formula  space group  method  result
monoclinic Tl3Sc2InTe6  C2/m, no. 12  r²SCAN+rVV10  partial DOS of Te 5p states at EF per eV and Te atom 0.092
orthorhombic La3Ag3Zn8  Immm, no. 71  r2SCAN  partial DOS of La 5d states at EF per eV and La atom 1.34; partial DOS of La 4f states at EF per eV and La atom 0.11; partial DOS of Ag 4d states at EF per eV and Ag atom 0.046; partial DOS of Zn 3d states at EF per eV and Zn atom 0.010
monoclinic AuTe2F  Cm, no. 8  r²SCAN+rVV10  partial DOS of Au 5d states at EF per eV and Au atom 0.015; partial DOS of Te 5s states at EF per eV and Te atom 0.004; partial DOS of Te 5p states at EF per eV and Te atom 0.051; partial DOS of F 2p states at EF per eV and F atom 0.003
orthorhombic Ac2AgAu3  Pmm2, no. 25  r2SCAN  partial DOS of Ac 6d states at EF per eV and Ac atom 0.92; partial DOS of Ac 5f states at EF per eV and Ac atom 0.16; partial DOS of Ag 4d states at EF per eV and Ag atom 0.034; partial DOS of Au 5d states at EF per eV and Au atom 0.053
monoclinic La8P4Se3  C2/m, no. 12  r²SCAN+rVV10  partial DOS of La 5d states at EF per eV and La atom 0.77; partial DOS of La 4f states at EF per eV and La atom 0.088; partial DOS of P 3p states at EF per eV and P atom 0.084; partial DOS of Se 4p states at EF per eV and Se atom 0.055
hexagonal Ti5MnSn3  P63/mcm, no. 193  r2SCAN  partial DOS of Ti 3d states at EF per eV and Ti atom 1.14; partial DOS of Mn 3d states at EF per eV and Mn atom 0.68; partial DOS of Sn 5s states at EF per eV and Sn atom 0.009; partial DOS of Sn 5p states at EF per eV and Sn atom 0.16
cubic ScHfRhIr  F-43m, no. 216  r2SCAN  partial DOS of Sc 3d states at EF per eV and Sc atom 0.36; partial DOS of Hf 5d states at EF per eV and Hf atom 0.53; partial DOS of Rh 4d states at EF per eV and Rh atom 0.74; partial DOS of Ir 5d states at EF per eV and Ir atom 0.40
tetragonal ScZr2Ti2  P4/mbm, no. 127  r2SCAN  partial DOS of Sc 3d states at EF per eV and Sc atom 0.83; partial DOS of Zr 4d states at EF per eV and Zr atom 1.10; partial DOS of Ti 3d states at EF per eV and Ti atom 1.07
Ca2PdIn  R3m  r²SCAN+rVV10  partial DOS of Ca 3d states at EF per eV and Ca atom 0.48; partial DOS of Pd 4d states at EF per eV and Pd atom 0.29; partial DOS of In 5s states at EF per eV and In atom 0.029; partial DOS of In 5p states at EF per eV and In atom 1.26
monoclinic V5Se2S2  C2/m, no. 12  r2SCAN  partial DOS of V 3d states at EF per eV and V atom 0.10; partial DOS of Se 4p states at EF per eV and Se atom 0.005; partial DOS of S 3p states at EF per eV and S atom 0.006
rhombohedral Pd3PtSe8  R-3m, no. 166  r²SCAN+rVV10  partial DOS of Pd 4d states at EF per eV and Pd atom 0.12; partial DOS of Pt 5d states at EF per eV and Pt atom 0.019; partial DOS of Se 4p states at EF per eV and Se atom 0.19
monoclinic RhGeSe4  C2/m, no. 12  r²SCAN+rVV10  partial DOS of Rh 4d states at EF per eV and Rh atom 0.48; partial DOS of Ge 4s states at EF per eV and Ge atom 0.011; partial DOS of Ge 4p states at EF per eV and Ge atom 0.059; partial DOS of Se 4p states at EF per eV and Se atom 0.50
rhombohedral LaMgPd4Ga2  R-3m, no. 166  r2SCAN  partial DOS of La 5d states at EF per eV and La atom 0.82; partial DOS of La 4f states at EF per eV and La atom 0.080; partial DOS of Pd 4d states at EF per eV and Pd atom 0.20; partial DOS of Ga 4s states at EF per eV and Ga atom 0.071; partial DOS of Ga 4p states at EF per eV and Ga atom 0.49
orthorhombic Sc6Rh5  Immm, no. 71  r2SCAN  partial DOS of Sc 3d states at EF per eV and Sc atom 0.52; partial DOS of Rh 4d states at EF per eV and Rh atom 0.15
monoclinic Y4Ta2Sn3C3  C2/c, no. 15  r2SCAN  partial DOS of Y 4d states at EF per eV and Y atom 0.44; partial DOS of Ta 5d states at EF per eV and Ta atom 0.65; partial DOS of Sn 5s states at EF per eV and Sn atom 0.016; partial DOS of Sn 5p states at EF per eV and Sn atom 0.16; partial DOS of C 2p states at EF per eV and C atom 0.090
monoclinic MnPd8Au2  C2/m, no. 12  r2SCAN  partial DOS of Mn 3d states at EF per eV and Mn atom 0.10; partial DOS of Pd 4d states at EF per eV and Pd atom 0.89; partial DOS of Au 5d states at EF per eV and Au atom 0.23